CpRu(CO)2(C2H5)(ads) → CpRu(CO)2(C2H4)(ads) + H(ads) on Ru(0001) at a NH precoverage of 7.5 nm⁻², 1.59 nm² cell | harmonic transition-state theory on optB88-vdW//rev-vdW-DF2 (remark: the same calculation in rev-vdW-DF2 missed its lab check on clean surfaces' barriers; the layer has a lower arrangement that the search missed; may be too fast, as any rise to the separated fragments isn't counted) | log10 kf(200 °C) in s⁻¹: 0.3 | log10 kf(300 °C) in s⁻¹: 2.4 | log10 kf(400 °C) in s⁻¹: 3.8
transfer of the cyclopentadienyl ring from adsorbed CpHf(N(CH₃)₂)2 to the Hf/N-terminated HfN(100) surface to leave adsorbed Hf(N(CH₃)₂)2 | harmonic transition-state theory on RPBE//rev-vdW-DF2 (remark: the barrier may be too low, as DFT didn't follow the whole path; a much lower path may exist; DFT didn't follow the whole path) | log10 kf(200 °C) in s⁻¹: -1.8 | log10 kf(300 °C) in s⁻¹: 0.8 | log10 kf(400 °C) in s⁻¹: 2.7 | 300 °C reverse rate constant per site at unit coverages, log10(k/s⁻¹): 0.4
MoF₆* → MoF₅* + F* on Mo(321) already carrying 16.2 × 10¹⁴ B adatoms/cm², 1.11 nm² cell | harmonic transition-state theory on RPBE//rev-vdW-DF2 (remark: the surface itself rearranges; the search may have missed a lower arrangement of the layer; DFT didn't follow the whole path; may be too fast, as any rise to the separated fragments isn't counted) | log10 kf(200 °C) in s⁻¹: -1.6 | log10 kf(300 °C) in s⁻¹: 0.7 | log10 kf(400 °C) in s⁻¹: 2.4 | log10 of the reaction probability per gas-surface collision at 300 °C: -5.8
reaction Al(CH₃)₂* + RhCl₃* → Al(CH₃)₂Cl* + RhCl₂* on the Al/Rh-terminated RhAl(110) surface | harmonic transition-state theory on optB88-vdW//rev-vdW-DF2 (remark: the same calculation in rev-vdW-DF2 missed its lab check on barriers; close to its periodic image, so may depend on the cell's size; no saddle, as the path falls straight to the products) | log₁₀(k1/s⁻¹), forward step, per site with θ = 1 for each adsorbed reactant, T = 200 °C: 11.5 | log₁₀(k1/s⁻¹), forward step, per site with θ = 1 for each adsorbed reactant, T = 300 °C: 11.6 | log₁₀(k1/s⁻¹), forward step, per site with θ = 1 for each adsorbed reactant, T = 400 °C: 11.6 | 300 °C reverse rate constant per site at unit coverages, log10(k/s⁻¹): 3.3
reaction AlH* → Al* + H* on Al/Cu-terminated θ-CuAl2(101) | harmonic transition-state theory on RPBE//rev-vdW-DF2 | log10 kf(200 °C) in s⁻¹: 8.9 | log10 kf(300 °C) in s⁻¹: 9.6 | log10 kf(400 °C) in s⁻¹: 10.0 | 300 °C reverse rate constant per site at unit coverages, log10(k/s⁻¹): 8.1
reaction Ir(C2H4)2(acac)* → Ir(CH3C(O)CC(CH3)O)(C2H4)2* + H* on Ir(211) precovered with 7.7 NH per nm², 1.82 nm² cell, acac: acetylacetonate | harmonic transition-state theory on r²SCAN+rVV10//rev-vdW-DF2 (remark: the same calculation in rev-vdW-DF2 missed its lab check on clean surfaces' barriers; the barrier may be far too high, as the path may not begin at the reactant's lowest pose; may be too fast, as any rise to the separated fragments isn't counted) | log10 kf(200 °C) in s⁻¹: -2.8 | log10 kf(300 °C) in s⁻¹: -0.3 | log10 kf(400 °C) in s⁻¹: 1.5 | log10 of the reactive sticking coefficient at 300 °C, neglecting site blocking by the layer: -3.8
reaction Ti(cyclo[CCHCHCHCH])* → Ti* + cyclo[CCHCHCHCH]* on Al-terminated γ-TiAl(110) precovered with 15.3 Al per nm², 1.37 nm² cell | harmonic transition-state theory on r²SCAN+rVV10//rev-vdW-DF2 (remark: the same calculation in rev-vdW-DF2 missed its lab check on clean surfaces' barriers; the surface itself rearranges; the layer rearranges into a higher form than its reference, and a lower one may exist; the barrier may be far too high, as the path may not begin at the reactant's lowest pose; the energy of spin polarization is rev-vdW-DF2's; only an estimate, as no saddle converged; the slab's lower magnetic state isn't used) | log10 kf(200 °C) in s⁻¹: -9.5 | log10 kf(300 °C) in s⁻¹: -5.5 | log10 kf(400 °C) in s⁻¹: -2.7
cyclo[C(CH₃)(SiCl₃)CHCHCHCH]* → cyclo[C(CH₃)(SiCl₂)CHCHCHCH]* + Cl* step on ZrSi₂(021) (Si termination, axes c < a < b) | harmonic transition-state theory on r²SCAN+rVV10//rev-vdW-DF2 (remark: the same calculation in rev-vdW-DF2 missed its lab check on barriers) | log10 kf(200 °C) in s⁻¹: -1.6 | log10 kf(300 °C) in s⁻¹: 0.9 | log10 kf(400 °C) in s⁻¹: 2.7 | 300 °C reverse rate constant per site at unit coverages, log10(k/s⁻¹): -9.9 | log10 of the reaction probability per gas-surface collision at 300 °C: -7.2
surface reaction (CH₃)₃CNH₂(ads) → CH₃C(CH₂)(CH₃)NH₂(ads) + H(ads) on Rh(111) precovered with 1.9 ethylcyclopentadienyl groups per nm², 1.57 nm² cell | harmonic transition-state theory on optB88-vdW//rev-vdW-DF2 (remark: the same calculation in rev-vdW-DF2 missed its lab check on clean surfaces' barriers; may be too fast, as any rise to the separated fragments isn't counted) | log10 kf(200 °C) in s⁻¹: 3.3 | log10 kf(300 °C) in s⁻¹: 4.9 | log10 kf(400 °C) in s⁻¹: 6.0
CH₂CNH* → CH₂CN* + H* on Al/Ru-terminated RuAl(110) | harmonic transition-state theory on RPBE//rev-vdW-DF2 | log10 kf(200 °C) in s⁻¹: 1.4 | log10 kf(300 °C) in s⁻¹: 3.5 | log10 kf(400 °C) in s⁻¹: 5.0 | 300 °C reverse rate constant per site at unit coverages, log10(k/s⁻¹): 2.6 | log10 of the reaction probability per gas-surface collision at 300 °C: -1.6
surface reaction SiBr₃I_ads → SiBr₃_ads + I_ads on tetragonal MoSi₂(110) terminated by both Mo and Si atoms | harmonic transition-state theory on r²SCAN+rVV10//rev-vdW-DF2 (remark: the same calculation in rev-vdW-DF2 missed its lab check on barriers; the barrier may be too low, as DFT didn't follow the whole path) | log10 kf(200 °C) in s⁻¹: 9.0 | log10 kf(300 °C) in s⁻¹: 9.6 | log10 kf(400 °C) in s⁻¹: 10.0 | 300 °C reverse rate constant per site at unit coverages, log10(k/s⁻¹): 4.0 | log10 of the reaction probability per gas-surface collision at 300 °C: 0.0
reaction Hf(MeCp)(CH3)* → Hf(CH3)* + (MeCp)* on Si-terminated HfSi(210) (axes b < c < a) | harmonic transition-state theory on RPBE//rev-vdW-DF2 | log10 kf(200 °C) in s⁻¹: -13.0 | log10 kf(300 °C) in s⁻¹: -8.5 | log10 kf(400 °C) in s⁻¹: -5.3 | 300 °C reverse rate constant per site at unit coverages, log10(k/s⁻¹): 5.8
reaction H2* + Br* → HBr* + H* on Al-terminated D023-ZrAl3(110) | harmonic transition-state theory on r²SCAN+rVV10//rev-vdW-DF2 (remark: the same calculation in rev-vdW-DF2 missed its lab check on barriers; the saddle has no imaginary mode on a rigid slab) | log₁₀(k1/s⁻¹), forward step, per site with θ = 1 for each adsorbed reactant, T = 200 °C: -6.6 | log₁₀(k1/s⁻¹), forward step, per site with θ = 1 for each adsorbed reactant, T = 300 °C: -3.8 | log₁₀(k1/s⁻¹), forward step, per site with θ = 1 for each adsorbed reactant, T = 400 °C: -1.8 | 300 °C reverse rate constant per site at unit coverages, log10(k/s⁻¹): 11.1
the reaction PH3* → PH2* + H* on Al-terminated NiAl(100) | harmonic transition-state theory on r²SCAN+rVV10//rev-vdW-DF2 (remark: the same calculation in rev-vdW-DF2 missed its lab check on barriers) | log10 kf(200 °C) in s⁻¹: 8.9 | log10 kf(300 °C) in s⁻¹: 9.5 | log10 kf(400 °C) in s⁻¹: 9.9 | 300 °C reverse rate constant per site at unit coverages, log10(k/s⁻¹): -1.9 | log10 of the reaction probability per gas-surface collision at 300 °C: 0.0
decomposition of surface-bound SiHCl₃ to surface-bound SiCl₃ and H on Si-terminated PtSi(011) (b < a < c) bearing an Cl precoverage of 6.3 per nm², 1.58 nm² cell | harmonic transition-state theory on rev-vdW-DF2 (remark: this method missed its lab check on clean surfaces' barriers; the surface itself rearranges; may be too fast, as any rise to the separated fragments isn't counted) | log10 kf(200 °C) in s⁻¹: -3.3 | log10 kf(300 °C) in s⁻¹: -0.8 | log10 kf(400 °C) in s⁻¹: 1.0 | log10 of the reactive sticking coefficient at 300 °C, neglecting site blocking by the layer: -14.4
the reaction ScI2* + H* → ScI* + HI* on Sc/Si-terminated ScSi(010) (axes c < a < b) | harmonic transition-state theory on RPBE//rev-vdW-DF2 (remark: close to its periodic image, so may depend on the cell's size; a lower minimum lies just before the saddle; no saddle, and the path may rise further) | log₁₀(k1/s⁻¹), forward step, per site with θ = 1 for each adsorbed reactant, T = 200 °C: -18.8 | log₁₀(k1/s⁻¹), forward step, per site with θ = 1 for each adsorbed reactant, T = 300 °C: -13.0 | log₁₀(k1/s⁻¹), forward step, per site with θ = 1 for each adsorbed reactant, T = 400 °C: -9.0
reaction Ti(N(CH3)2)2Cl2* → Ti(N(CH3)2)2Cl* + Cl* on Si-terminated C54-TiSi2(111) precovered with 13.9 H per nm², 1.36 nm² cell | harmonic transition-state theory on RPBE//rev-vdW-DF2 (remark: the surface itself rearranges; may include a further rebuilding of the surface; may be too fast, as any rise to the separated fragments isn't counted; the reactant is unbound in this method, so this means little) | log10 kf(200 °C) in s⁻¹: -2.6 | log10 kf(300 °C) in s⁻¹: -0.1 | log10 kf(400 °C) in s⁻¹: 1.7
elementary step Ta(CH₃O)₄(ad) → Ta(CH₃O)₃(ad) + CH₃O(ad) on ε-TaN(101̄1) terminated by N atoms | harmonic transition-state theory on rev-vdW-DF2 (remark: this method missed its lab check on barriers) | log10 kf(200 °C) in s⁻¹: 7.4 | log10 kf(300 °C) in s⁻¹: 8.6 | log10 kf(400 °C) in s⁻¹: 9.5 | 300 °C reverse rate constant per site at unit coverages, log10(k/s⁻¹): 5.0
elementary step CH₃C(CH₃)CH₃* → CH₃C(CH₂)CH₃* + H* on the Si termination of tetragonal WSi₂(112) at 7.2 nm⁻² N precoverage, 1.24 nm² cell | harmonic transition-state theory on RPBE//rev-vdW-DF2 (remark: the surface itself rearranges) | log10 kf(200 °C) in s⁻¹: -4.3 | log10 kf(300 °C) in s⁻¹: -1.3 | log10 kf(400 °C) in s⁻¹: 0.9 | 300 °C reverse rate constant per site at unit coverages, log10(k/s⁻¹): 2.9
reaction CoCp(CO)2* → Co(CO)2* + (Cp)* on Si-terminated CoSi2(111) precovered with 16.1 Si per nm², 1.49 nm² cell | harmonic transition-state theory on RPBE//rev-vdW-DF2 (remark: DFT didn't follow the whole path; may be too fast, as any rise to the separated fragments isn't counted; the reactant is unbound in this method, so this means little) | log10 kf(200 °C) in s⁻¹: 8.5 | log10 kf(300 °C) in s⁻¹: 9.2 | log10 kf(400 °C) in s⁻¹: 9.7
reaction TiCpCl3* + H* → TiCpCl2* + HCl* on Si-terminated TiSi(210) (axes b < c < a) | harmonic transition-state theory on optB88-vdW//rev-vdW-DF2 (remark: the same calculation in rev-vdW-DF2 missed its lab check on barriers; only an estimate, as no saddle converged) | log₁₀(k1/s⁻¹), forward step, per site with θ = 1 for each adsorbed reactant, T = 200 °C: -3.5 | log₁₀(k1/s⁻¹), forward step, per site with θ = 1 for each adsorbed reactant, T = 300 °C: -0.3 | log₁₀(k1/s⁻¹), forward step, per site with θ = 1 for each adsorbed reactant, T = 400 °C: 1.9 | 300 °C reverse rate constant per site at unit coverages, log10(k/s⁻¹): 6.0
reaction Ir(cyclo[C(CHCH3)CHCHCHCH])(cod)* → Ir(cod)* + cyclo[C(CHCH3)CHCHCHCH]* on Al/Ir-terminated IrAl(110), cod: 1,5-cyclooctadiene | harmonic transition-state theory on r²SCAN+rVV10//rev-vdW-DF2 (remark: the same calculation in rev-vdW-DF2 missed its lab check on barriers; an adsorbate's ring lies on the surface, and has nearly left its metal) | log10 kf(200 °C) in s⁻¹: 12.7 | log10 kf(300 °C) in s⁻¹: 12.9 | log10 kf(400 °C) in s⁻¹: 13.0
reaction SiH3Cl* → SiH2Cl* + H* on Si-terminated MnP-type RhSi(011) (axes b < a < c) precovered with 4.4 PF3 per nm², 1.58 nm² cell | harmonic transition-state theory on optB88-vdW//rev-vdW-DF2 (remark: the same calculation in rev-vdW-DF2 missed its lab check on clean surfaces' barriers; an adsorbed state may be short-lived) | log10 kf(200 °C) in s⁻¹: 8.1 | log10 kf(300 °C) in s⁻¹: 8.5 | log10 kf(400 °C) in s⁻¹: 8.8
the reaction MoOBr4* → MoOBr3* + Br* on Si-terminated Mo5Si3(110) | harmonic transition-state theory on optB88-vdW//rev-vdW-DF2 (remark: the same calculation in rev-vdW-DF2 missed its lab check on barriers) | log10 kf(200 °C) in s⁻¹: 12.0 | log10 kf(300 °C) in s⁻¹: 12.1 | log10 kf(400 °C) in s⁻¹: 12.2 | 300 °C reverse rate constant per site at unit coverages, log10(k/s⁻¹): 1.1 | log10 of the reaction probability per gas-surface collision at 300 °C: 0.0